LDA gives NaAuICl (R3m) an electron effective mass m* of 0.43 mₑ.
LDA gives Pb7Ge9 (P3m1) (remark: doubtful: it includes the strain energy of another functional's geometry) a formation energy of 0.29 eV/atom.
mBEEF predicts that bismuth oxysulfide (Pnnm) (under 4 GPa pressure) has a V/N of 17.3 Å^3/atom.
LDA predicts that In3AlP3Sb (Pmm2) has a calculated bandgap energy of 0.30 eV.